DFT results

## 4-layer stack of BN in Ab Ca Ac Cb stacking, stacking listed bottom to top, anions in uppercase
r²SCAN+rVV10 results
remark: not checked against measurements
Eb per interface: 21.20 meV/Å²
out-of-plane potential difference (top minus bottom, in vacuum): 0.0 mV
2D sheet polarization normal to the plane (positive toward the top): 0.000 pC/m

## a 5-layer stack of MoS2 in AbA BcB AbA CaC AcA stacking, sites lettered from the bottom, anions in capitals
r²SCAN+rVV10 results
remark: not checked against measurements
Eb per interface: 22.19 meV/Å²
out-of-plane potential difference (top minus bottom, in vacuum): 57.5 mV
2D sheet polarization normal to the plane (positive toward the top): 0.509 pC/m